Ca4TiSiO8 (space group Cmmm); GGA-PBEsol (remark: doubtful: the cell and its end members may not have kept one structure); Ca$_2$SiO$_4$–Ca$_2$TiO$_4$ mixing energy (I4/mmm endmembers as reference): -21.71 meV per atom